Within PBE, Ir3RhAl4 (Im-3m) is found to have a mixing enthalpy with respect to Pm-3m IrAl and Pm-3m RhAl of -1.218 meV per atom.
IrRhAl2 (P4/mmm) was studied in PW91 (remark: doubtful: it includes the strain energy of another functional's geometry), where its mixing enthalpy with respect to Pm-3m IrAl and Pm-3m RhAl equals -4.011 meV per atom.